Simulation summary

At the PBE+D4 level, lithium tellurite (Cmm2, #35) shows a computed band gap of 2.6 eV.
At the PBE level, ideal beta-cristobalite germanium oxide shows a computed band gap of 1.9 eV. Experiment gives GeO2 (rutile, P42/mnm) a band gap of 4.68 eV.